According to HSE, Al impurity on the Si site at the interface between C54-phase TiSi₂(311) and Si(111) (1.3 x 10^14 cm^-2) (remark: an idealized interface; the same calculation in r2SCAN failed its lab check) has an n-SBH shift relative to the undoped interface of 0.14 eV.
At the r²SCAN level, interfacial tellurium impurity on silicon lattice sites, TiSi(001) on Si(111) (1.95 x 10^14 cm^-2) (remark: a lone dopant may differ; an idealized interface; this method failed its lab check) shows an n-SBH shift relative to the undoped interface of -0.16 eV.